PBEsol run on CsGaCdBr6 (space group P312), on the lattice of CsScCdBr6 finished: lowest q = 0 optical phonon frequency ν_opt (minus sign if imaginary) = 32.58 1/cm
PBEsol run on BeSrSi2As4 (space group I-4, tetragonal) (remark: doubtful: it relaxed to a cell whose proportions differ from the given one's by over 8%) finished: lowest q = 0 optical phonon frequency ν_opt (minus sign if imaginary) = -54.14 1/cm